Calculated properties

Th2S3-type titanium sesquioxide, point defect Pb_{Ti} (site 2 of 2), 1 out of 16
functional: r²SCAN+rVV10
total spin moment ms of the cell: 0.000 μB
largest on-site spin moment: 0.000 μB

KTlCu2Cl4 (I222), (010) surface plane, film 7.4 angstroms in thickness
functional: HSE06
remark: doubtful: the cells may differ in a second way, such as a distortion that only some of them made, so their differences needn't come from the stated change
calculated minimum vertical band gap: 4.074 eV

Li2CaGe (Fm-3m), point defect Zn_{Li}, 1 out of 32
functional: PBEsol
substitutional energy: 0.8 eV

WIr2Ga (P4/mmm)
functional: HSEsol+SOC
density of states within about 0.2 eV of the Fermi energy: 0.242 states/eV per atom
average Fermi velocity: 8.377 10⁵ m/s

HfMoCr4 (F-43m)
functional: AM05
density of states within about 0.4 eV of the Fermi energy: 1.119 states/eV per atom

SiWO5 (C2/c), point defect Fe_{Si}, 1 out of 4
functional: LDA+U
calculated energy separation between the highest filled and lowest empty states: 0.669 eV

Ir2PdGa3 (P4/mmm), (101) surface, 5.6 Å film
functional: HSE06
E_vac − EF: 4.1 eV

SnGeHf2Br12 (C2/m)
functional: rev-vdW-DF2
enthalpy of mixing ΔH_mix from the C2/m end members SnHfBr6 and GeHfBr6: 1.098 meV per atom

Sn3GeSi10 (Cm), Ga substituting for Si (site 9 of 10), 1 in 50
functional: SevenNet-0 (machine-learned potential)
substitutional energy: 0.1 eV

lanthanum tantalate (Cmc2_1), point defect Ba_{La}, 1 out of 4
functional: PBEsol
substitutional energy: 3.8 eV

Ru2CoAl3 (I4/mmm), point defect Fe_{Co}, with 12.5% iron
functional: HSE06
density of states within about 0.4 eV of the Fermi energy: 0.289 states/eV per atom
spin polarisation in the vicinity of the Fermi level: -18.58 %
total spin moment ms of the cell: 9.447 μB
largest on-site spin moment: 3.089 μB

LaPtAs (P63/mmc), neutral Pt vacancy, 24-atom cell, from the pure elements
functional: MACE-MPA-0 (machine-learned potential)
E_form: 1.4 eV

Cr3Pd2 (I4/mmm), (110) surface plane, film 5.9 angstroms in thickness
functional: LDA
remark: doubtful
net spin moment: 0.6 μB/atom

Mg2Zn6S7Se (P3m1), point defect Cl_{S} (site 4 of 7), 1 out of 21
functional: HSE06
substitutional energy: 2.0 eV

HgZnSSe (P2221), (110) surface, 8.1 Å film
functional: r2SCAN
calculated minimum vertical band gap: 1.657 eV

IrNi3 (P4/mmm)
functional: r2SCAN
a-axis length: 2.589 Å
unit-cell edge length c: 6.970 Å
crystal density: 13.09 g/cm³
average distance from each atom to its closest neighbor: 2.499 Å
shortest interatomic distance d_min: 2.470 Å

In3Ga3Al2P8 (P222), point defect Zn_{Al}, 1 out of 4
functional: r2SCAN
substitutional energy: 1.5 eV

Nb4N5 (I4/m)
functional: HSEsol
density of states within about 0.4 eV of the Fermi energy: 0.158 states/eV per atom

Si4C (R-3m), (11-20) surface plane, film 5.2 angstroms in thickness
functional: PBEsol
density of states within about 0.2 eV of the Fermi energy: 0.186 states/eV per atom

Ba2AuO2I (R-3m), (11-20) surface plane, film 4.3 angstroms in thickness
functional: rev-vdW-DF2
CBM depth below vacuum: 1.8 eV

HfIr4Al3 (P4/mmm), point defect V_{Ir}^0, supercell size: 32 atoms
functional: PBEsol
density of states within about 0.4 eV of the Fermi energy: 0.298 states/eV per atom

MgCdHgS3, (010)-cut slab, thickness ≈ 8 Å, indexed as {100} in the underlying tetragonal cell
functional: HSE06
calculated band gap: 2.5 eV

MgIrGe (P-62m), (10-10) surface plane, film 17.1 angstroms in thickness
functional: r2SCAN
density of states within about 0.2 eV of the Fermi energy: 0.423 states/eV per atom

Au5Cu6Zn (Immm), point defect Hg_{Au} (site 2 of 3), 1 out of 15
functional: r2SCAN
a-axis length: 3.950 Å
length of lattice vector b: 7.288 Å
unit-cell edge length c: 11.96 Å
⟨d⟩ from the doped site to its 12 NNs: 2.774 Å
ΔV_atom/V_atom: 0.656 %